DFT results

With transition-state theory on r²SCAN+rVV10 (no better than guessing on published processes), we obtain for the initial uptake of tetrakis(ethylmethylamido)hafnium with no inhibitor on bare NiAl(110) versus amorphous SiO2 with 4.1 OH per nm² (precursor at 10 Pa) (remark: this method missed its lab check on sticking probabilities; first steps on ideal surfaces, not a film's selectivity; one patch of a glass that a learned potential made; the slab has a lower form; this approach missed its lab check on selectivity; uptake on NiAl(110) may be too high; uptake on SiO2 may be too high) a log10 of the uptake rate on NiAl(110) over that on SiO2 (150 °C) of 0.0, a log10 of the uptake rate on NiAl(110) over that on SiO2 (250 °C) of 0.0 and a log10 of the uptake rate on NiAl(110) over that on SiO2 (350 °C) of 0.0.